Calculated properties

Formula & Symmetry & Functional & Surface energy γ [J/m2] \\
\hline
Cu4Mo5O17(1-10) surface & P-1 & r2SCAN meta-GGA & 0.4 \\
GeAs2Te4(10-14) surface & R3m & r2SCAN+rVV10 & 0.4 \\
Nb2OF5(211) surface & I4/mmm & r2SCAN meta-GGA & 0.6 \\
ZrSn2F8(20-1) surface & C2/m & r2SCAN+rVV10 & 0.2 \\